A substitutional I impurity at the S site in 1T-HfS2 (biaxial ε∥ = +1.6% on (0001), doping level 1/18) was studied in PBE (remark: doubtful: it includes the strain energy of another functional's geometry), where its energy of substitution equals 0.95 eV. Within r2SCAN+rVV10, a neutral In monovacancy (6-fold site) in GaInO3 (space group Cm) (30-atom supercell) is found to have a total magnetic moment per cell of 3 μB and a highest spin moment of any atom of 0.600 μB. Within vdW-DF-cx, the InNi4Sb (11-20) surface (space group P-6m2) (film thickness 8.4 Å) is found to have a vacuum work function of 4.46 eV. When Ni (Fm-3m) is measured, the mean surface energy is 1.94 J/m² (at melting point, in vacuum, zero creep). the Ni (111) surface (film thickness 10.0 Å) was studied in WC (remark: doubtful: it includes the strain energy of another functional's geometry), where its γ_surf equals 2.29 J/m². the zircon-type HfSiO4 (110) surface (film thickness 11.6 Å) was studied in PBEsol, where its γ_surf equals 1.37 J/m². Within r2SCAN, a substitutional Cd impurity at the Sn site in SnCu3 (space group P63/mmc) (1 of 6 replaced) is found to have a lattice parameter a of 5.494 angstrom, a c of 4.285 angstrom, a ⟨d⟩ from the doped site to its 12 NNs of 2.738 angstrom and a volume change per atom of -0.526 %. Within PBE, a neutral Si-on-Ge antisite (site 2 of 2) in Ge2SiN4 (space group Cc) (28-atom supercell) is found to have a theoretical largest energy gap near the Fermi level of 2.599 eV and a theoretical HOMO-LUMO energy gap ΔEHL of 2.599 eV. Within PBE+D3(BJ), the (110) surface of Mg3ZnO4 (space group P4/mmm) (4.3 Å film) is found to have a theoretical band gap Eg of 2.54 eV. Within PBEsol, the Al2Cu3 (001) surface (space group C2/m) (film thickness 4.2 Å) is found to have a N(E) within ~0.2 eV of EF of 0.453 states/eV per atom. Within MEAM (force field), the B2 CuPd (110) surface (space group Pm-3m) (film thickness 14.7 Å) is found to have a γ_surf of 1.48 J/m². δ-WN was studied in optB86b-vdW, where its N(E) within ~0.2 eV of EF equals 0.499 states/eV per atom and its Fermi-surface average of vF equals 7.179 10⁵ m/s. Within LDA, NiZnRb2Cl6 (space group P-3m1) (remark: doubtful) is found to have a hole eff. mass (directional harmonic avg.) of 2.106 mₑ. Within r2SCAN, a neutral Fe-on-Sc antisite in ScRuFe2O6 (space group R3) (40-atom cell) (remark: doubtful: the average over energy may be far from the value at the Fermi level itself, and can even change the other way) is found to have a N(E) within ~0.4 eV of EF of 0.351 states/eV per atom and a spin polarisation near the Fermi level of 50.28 %. Within PBE, the LuTe (11-20) surface (space group P63/mmc) (film thickness 10.0 Å) (remark: doubtful: it includes the strain energy of another functional's geometry) is found to have a γ_surf of 0.71 J/m². Within LDA, AlIn2PAs2 (space group Cm) is found to have a me* of 0.05 mₑ. Within PBEsol, the (10-11) surface of RhPd (space group R-3m) (4.7 Å film) is found to have a N(E) within ~0.2 eV of EF of 1.903 states/eV per atom. Within vdW-DF-cx, the PtSiS (001) surface (space group P213) (film thickness 11.7 Å) is found to have an E_vac − E_CBM of 5.08 eV. Experiment gives unstrained MnTe (NiAs type, P63/mmc) an ordered moment of 5 μB (for Mn). Within PBE, MnTe (space group P-3m1) (ε_biaxial = -3%, strain plane (0001)) is found to have a N(E) within ~0.4 eV of EF of 0.296 states/eV per atom and a highest spin moment of any atom of 3.911 μB. Within PET-OMat-S (machine-learned potential), a neutral Te interstitial in PdTe2 (space group Pa-3) (24-atom cell, Te-rich) is found to have an energy of formation of 2.91 eV. HfZrTi2O8 (space group I-4m2) was studied in PET-OMat-S (machine-learned potential), where its average volume per atom equals 12.5 Å^3/atom. the TaScGe4 (110) surface (space group F222) (film thickness 8.9 Å) was studied in PBE, where its vacuum work function equals 3.83 eV. the In2CO (11-20) surface (space group R3m) (film thickness 7.4 Å) was studied in PBE, where its γ_surf equals 0.87 J/m². ordered Ta0.5Nb0.5C (space group C2/m) was studied in PET-OMat-S (machine-learned potential), where its lowest q = 0 optical phonon frequency ν_opt (minus sign if imaginary) equals 86.82 cm⁻¹. Within PBE, a substitutional Co impurity at the Ru site in RuLiF6 (space group R-3) (1 of 4 replaced) is found to have a lattice parameter a of 5.234 angstrom, a c of 13.54 angstrom, a ⟨d⟩ from the doped site to its 6 NNs of 1.784 angstrom and a volume change per atom of -3.215 %.